Computed values

rigid-ion Morse (force field) predicts that titanium orthosilicate (C2221, no. 20) has a lowest zone-centre optic mode frequency (negative when imaginary) of 30.82 cm^-1. r2SCAN gives C2SbSc4Sn (P-6m2, no. 187) a lowest zone-centre optic mode frequency (negative when imaginary) of 61.29 cm^-1. PBEsol gives MoNbSi (Ima2, no. 46) a lowest zone-centre optic mode frequency (negative when imaginary) of 148.4 cm^-1, a λ of 0.626 and an electronic MFP λe (T = 300 K) of 3.023 nm. PBEsol predicts that Nb2Ta (Cmcm, no. 63) has a lowest zone-centre optic mode frequency (negative when imaginary) of 96.75 cm^-1.